Calculated properties

Y2RhCoC in P4/mmm by r2SCAN+rVV10 → density of states within about 0.4 eV of the Fermi level 0.597 states/eV per atom
Y6As2P3Bi in C2 by DFT (PBEsol) → density of states within about 0.4 eV of the Fermi level 0.163 states/eV per atom, energy of mixing from Y6As5Bi and Y6P5Bi in the C2/m structure 4.784 meV/atom
Fe₅Ge in P3̄m1, neutral vacancy on the Fe sublattice (next to 11 Fe and 3 Ge), 36-atom cell by SOGGA → density of states within about 0.4 eV of the Fermi level 0.836 states/eV per atom, spin polarisation near the Fermi level -22.09 %, net spin moment of the cell 65.58 μB, largest spin moment on one atom 2.549 μB
Fe₂SnPb₃ in Fmm2 by r2SCAN meta-GGA → density of states within about 0.4 eV of the Fermi level 0.574 states/eV per atom, spin polarisation near the Fermi level -35.52 %, largest spin moment on one atom 2.955 μB
HfRh2Zn in P4/mmm by EV93 → density of states within about 0.4 eV of the Fermi level 0.182 states/eV per atom
LaPdTl in P31m by optPBE-vdW → density of states within about 0.4 eV of the Fermi level 0.660 states/eV per atom
Ru₂Co₃Al₅ in P4/mmm, neutral antisite Al on the Co sublattice (8-fold site), 40-atom cell by DFT (PBEsol) → density of states within about 0.4 eV of the Fermi level 0.474 states/eV per atom, spin polarisation near the Fermi level 0.73 %, net spin moment of the cell 0.447 μB, largest spin moment on one atom 0.238 μB
Au3Cu in Pm-3m, Ag substituting for Au, 1 in 24 by r2SCAN meta-GGA → density of states within about 0.4 eV of the Fermi level 0.279 states/eV per atom